formula & space group & system & theory & result \\
\hline
FeAl$_6$ & #63 & Hf dopant on an Al site (site 2 of 3), substituted fraction x = 1/24 & DFT-LDA & average DOS within approximately ±0.4 eV of the Fermi level 0.367 states/eV per atom \\
Ti$_3$Co$_4$Ge$_4$ & #71 & - & SG4 & average DOS within approximately ±0.4 eV of the Fermi level 0.786 states/eV per atom \\
BaAg$_3$In$_4$ & #123 & Al dopant on an In site, dopant: Al, 12.5% & HSE & average DOS within approximately ±0.4 eV of the Fermi level 0.412 states/eV per atom \\
Sc$_5$BiTe$_4$ & #12 & S dopant on a Te site (site 1 of 2), substituted fraction x = 1/12 & DFT-LDA & average DOS within approximately ±0.4 eV of the Fermi level 0.616 states/eV per atom \\
Fe3CoPtNi3 & Fmmm & - & DFT-LDA & average DOS within approximately ±0.4 eV of the Fermi level 1.085 states/eV per atom; degree of spin polarisation around E$_F$ -25.25 %; maximum atom-resolved spin moment 2.589 μB \\
SrCu$_2$SnSb$_2$ & #164 & Te dopant on a Sb site, substituted fraction x = 1/8 & r²SCAN & average DOS within approximately ±0.4 eV of the Fermi level 0.207 states/eV per atom \\
MgMnSi & #129 & - & DFT-LDA & average DOS within approximately ±0.4 eV of the Fermi level 0.604 states/eV per atom; degree of spin polarisation around E$_F$ -5.31 %; maximum atom-resolved spin moment 1.626 μB \\
YIn$_3$ & #12 & neutral vacant Y site (site 2 of 2), supercell size: 36 atoms & HSE & average DOS within approximately ±0.4 eV of the Fermi level 0.385 states/eV per atom \\
ordered Hf$_{0.75}$Zr$_{0.25}$Co & #166 & - & r2SCAN+rVV10 & average DOS within approximately ±0.4 eV of the Fermi level 0.467 states/eV per atom; degree of spin polarisation around E$_F$ 63.56 %; maximum atom-resolved spin moment 1.441 μB \\
La5As4Sb & Immm & neutral Sb vacancy, 50-atom cell & TASK & average DOS within approximately ±0.4 eV of the Fermi level 0.173 states/eV per atom \\
AgInSnSe$_4$ & #74 & - & optB88-vdW & average DOS within approximately ±0.4 eV of the Fermi level 0.345 states/eV per atom \\
Ti$_2$NbRuAl$_4$ & #47 & - & r2SCAN-L & average DOS within approximately ±0.4 eV of the Fermi level 0.643 states/eV per atom \\